{"compound": "Ga2MgZn", "space_group": "Pnma", "method": "r²SCAN", "real part of the dielectric constant at a wavelength of 633 nm": -13, "imaginary dielectric function ε_2(633 nm)": 51}